DFT results

| Crystal | Symmetry | Case | Method | Remark | Distance from Sb to O (the 3 nearest O) [Å] | Stretching force constant between Sb and O (the 3 nearest O) [eV/Å²] | Distance from Sb to O (the 4th nearest O) [Å] | Stretching force constant between Sb and O (the 4th nearest O) [eV/Å²] | Distance from Sb to O (the 5th nearest O) [Å] | Stretching force constant between Sb and O (the 5th nearest O) [eV/Å²] |
|---|---|---|---|---|---|---|---|---|---|---|
| rhombohedral GaInZnO4 | R3m, rhombohedral | antimony replacing zinc (Sb_{Zn}), ordered cell, defect charge +2, 1 unpaired spin | GGA-PBEsol | its small supercell probably lowers the symmetry | 2.01 | 12.8 | 2.02 | 10.0 | 2.26 | 0.3 |